[r2SCAN meta-GGA] MoCrNiIr in Pmmm: CIELAB lightness L* = 85, CIELAB red-green coordinate a* = 0.00, CIELAB b* = -1, chroma (C*ab) = 1
[r²SCAN shifted to the HSE06 gap] gadolinium oxycarbonate in Cmcm, No. 63: long-wavelength limit of the optical refractive index n∞ = 1.87, high-frequency dielectric constant ε∞ = 3.50, index of refraction n for 589 nm light = 1.89, Δn (long-wavelength limit) = 0.088, birefringence at 589 nm = 0.093, Abbe value = 51
[r2SCAN meta-GGA] Cu4Ti in Pnma, No. 62: unscreened plasma frequency = 3.29 eV, rms band velocity at the Fermi level = 3.28 ×10⁵ m/s, ρ0λ product = 16.3 ×10⁻¹⁶ Ω m², smallest intraband plasma frequency = 3.00 eV, max. plasma freq. = 3.78 eV, resistivity scaling figure of merit ρλ for the best axis = 12.8 ×10⁻¹⁶ Ω m²
[r²SCAN+rVV10] UH8C14O6 in C2/m, No. 12: principal component of the electric field gradient at the uranium site = 103 ×10²¹ V/m², EFG asymmetry parameter η at the U site = 0.25
[r²SCAN shifted to the HSE06 gap] ZrCoRbS3 in P21/m, No. 11: long-wavelength limit of the optical refractive index n∞ = 2.69, high-frequency dielectric constant ε∞ = 7.24, index of refraction n for 589 nm light = 2.84, Δn (long-wavelength limit) = 0.718, birefringence at 589 nm = 0.665, threshold energy for direct absorption of 1 per micrometer = 1.17 eV
[r²SCAN+rVV10] ZnMg2BaSe4 in Cmcm, No. 63: magnitude of CQ(Mg) = 3.86 MHz, Mg NQR frequency ν_NQR (highest line) = 1.15 MHz, principal component of the electric field gradient at the zinc site = -0.94 ×10²¹ V/m², EFG asymmetry parameter η at the Zn site = 0.40, magnitude of CQ(Zn) = 2.77 MHz, Zn NQR frequency ν_NQR (highest line) = 0.808 MHz
[HSE06 hybrid DFT] C10H10O6 in C2/c, No. 15: calculated direct gap Eg^dir = 3.02 eV, calculated Eg^SOC = 3.02 eV
[r2SCAN meta-GGA] V2KIO8 in C2/m, No. 12: r2SCAN gap without SOC = 1.79 eV
[r2SCAN meta-GGA] Sn4InMg3Sr2 in P-4m2, No. 115: g(EF) = 0.18 per eV per atom
[r2SCAN meta-GGA] In3SrBa5 in P63/mcm, No. 193: absorption cross section per unit volume of a small sphere in water from 400 to 700 nm = 25 μm²/μm³, absorption cross section per unit volume of a small sphere in water from 700 to 1350 nm = 7.2 μm²/μm³
[r2SCAN meta-GGA] Pd2NbTa in Pmmm, No. 47: mean atoms-in-molecules (AIM) charge on Ta = 0.93 e, mean atoms-in-molecules (AIM) charge on Nb = 0.90 e, mean atoms-in-molecules (AIM) charge on Pd = -0.91 e
[r2SCAN meta-GGA] Pd2Ni3Ta in Cmmm, No. 65: DOS(EF) (with SOC) = 0.52 per eV per atom
[r²SCAN+rVV10] Ba3DyInS6 in R-3c: mean atomic volume = 26.4 Å^3/atom
[r2SCAN meta-GGA] ScRhPtCu in F-43m: DOS(EF) (with SOC) = 0.52 per eV per atom, E_coh (SOC) = 5.26 eV/atom
[r²SCAN+rVV10] C20H40Ag2N2O6S8 in P-1, No. 2: ⟨V_Bader⟩(Ag) = 22.2 Å³, ⟨V_Bader⟩(C) = 8.6 Å³, ⟨V_Bader⟩(O) = 15.8 Å³, ⟨V_Bader⟩(N) = 5.9 Å³, ⟨V_Bader⟩(H) = 5.9 Å³, ⟨V_Bader⟩(S) = 22.7 Å³
[r2SCAN meta-GGA] CaAgZn3 in I4mm: interband imaginary permittivity ε″ at 0.5 eV = 59, interband imaginary permittivity ε″ at 0.75 eV = 54, interband imaginary permittivity ε″ at 1 eV = 34, interband imaginary permittivity ε″ at 1.25 eV = 24, interband imaginary permittivity ε″ at 1.5 eV = 23, interband imaginary permittivity ε″ at 2 eV = 10
[r²SCAN+U] Sr2CrO4 in Pnma: principal component of the electric field gradient at the chromium site = 0.46 ×10²¹ V/m², EFG asymmetry parameter η at the Cr site = 0.41, magnitude of CQ(Cr) = 1.67 MHz, Cr NQR frequency ν_NQR (highest line) = 0.859 MHz
[r2SCAN meta-GGA] GaPt6Sr2B in R-3m, No. 166: stiffness matrix element C11 = 197 GPa, stiffness matrix element C12 = 88.4 GPa, stiffness matrix element C13 = 116 GPa, stiffness matrix element C33 = 189 GPa, stiffness matrix element C44 = 51.1 GPa, stiffness matrix element C14 = -17.1 GPa
[r2SCAN meta-GGA] Au2YLaSi2 in P-3m1, No. 164: unscreened plasma frequency = 2.84 eV, rms band velocity at the Fermi level = 4.42 ×10⁵ m/s, ρ0λ product = 30.4 ×10⁻¹⁶ Ω m², smallest intraband plasma frequency = 1.69 eV, max. plasma freq. = 3.27 eV, resistivity scaling figure of merit ρλ for the best axis = 24.4 ×10⁻¹⁶ Ω m²
[r2SCAN meta-GGA] Ga3In3ZnGe2 in P-62m, No. 189: absorption cross section per unit volume of a small sphere in water from 400 to 700 nm = 4.5 μm²/μm³, absorption cross section per unit volume of a small sphere in water from 700 to 1350 nm = 1.6 μm²/μm³
[r²SCAN+rVV10] Cs3Sr2SnBr9 in P-3m1: ΔE_hull = 45 meV atom⁻¹, cohesive energy Ec = 3.48 eV/atom, density = 3.84 g cm⁻³, ΔHf (incl. SOC) = -1.937 eV/atom
[r2SCAN meta-GGA] SrLaIr2Ge4 in Amm2 (remark: metallic, and in good metals electrons carry most of the heat): B/G ratio = 2.66, speed of longitudinal sound waves = 4.17 km s⁻¹, transverse wave speed cT = 2.09 km s⁻¹, mean acoustic wave velocity = 2.34 km s⁻¹, Debye temperature θD = 252 K, theoretical minimum κL = 0.61 W/(m·K)
[r2SCAN meta-GGA] BaLi2AsP in I4mm, No. 107: ΔE_hull = 8 meV atom⁻¹, cohesive energy Ec = 3.29 eV/atom, density = 4.06 g cm⁻³
[r2SCAN meta-GGA] CaLaAg4Si4 in P4/mmm: interband imaginary permittivity ε″ at 0.5 eV = 46, interband imaginary permittivity ε″ at 0.75 eV = 29, interband imaginary permittivity ε″ at 1 eV = 19, interband imaginary permittivity ε″ at 1.25 eV = 14, interband imaginary permittivity ε″ at 1.5 eV = 15, interband imaginary permittivity ε″ at 2 eV = 14
[r²SCAN+rVV10] La2GeSe in P4/mmm, No. 123: compression modulus = 67 GPa
[r2SCAN meta-GGA] Mn3Ti2Ge in P63/mmc, No. 194: ħω_p (intraband, unscreened) = 2.24 eV, lowest plasmon energy = 18.71 eV, plasmonic quality factor −ε1/ε2 at 633 nm = 0.01, solar absorptance of an opaque sample = 42 %, daylight transmission at 10 nm thickness = 21 %, interband ε2 averaged over 800–2500 nm = 43
[r2SCAN meta-GGA] AlRu3Y2 in P63/mmc, No. 194: modulus of elasticity in shear = 43.7 GPa, elastic modulus = 119 GPa, Poisson coefficient = 0.36, density = 7.80 g cm⁻³, modulus of hydrostatic compression = 141 GPa, universal anisotropic index = 0.53
[r2SCAN meta-GGA] Sc3Te2S2 in C2/m, No. 12: real part of the dielectric function at 633 nm = 8.7, optical dielectric constant (imaginary part, 633 nm) = 6.3
[r²SCAN+SOC] BiMgBa2Sb in Cmc21, No. 36: spin-orbit-induced spin splitting in the valence band = 0.00 meV, valence-band spin-splitting coefficient α = 0.13 eV Å, CB spin splitting = 0.00 meV, CB spin-splitting coefficient α = 0.19 eV Å
[r2SCAN meta-GGA] In3Pd4Mg in I4/mmm, No. 139: unscreened plasma frequency = 7.41 eV, rms band velocity at the Fermi level = 10.4 ×10⁵ m/s, ρ0λ product = 9.51 ×10⁻¹⁶ Ω m², smallest intraband plasma frequency = 7.20 eV, max. plasma freq. = 7.51 eV, resistivity scaling figure of merit ρλ for the best axis = 9.25 ×10⁻¹⁶ Ω m²
[r²SCAN+SOC] V4Fe2N in Fd-3m: spin-only saturation magnetization μ₀M_s = 0.62 T
[r²SCAN shifted to the HSE06 gap] CsPaGeO5 in C2/c: threshold energy for direct absorption of 1 per micrometer = 5.37 eV, calculated offset of the absorption onset above the band gap = 0.35 eV, threshold energy for direct absorption of 10 per micrometer = 5.64 eV, direct optical absorption coefficient α at λ = 589 nm = 0.00 per μm, ideal solar cell efficiency for a 0.5 μm thick absorber with direct absorption only = 0.0 %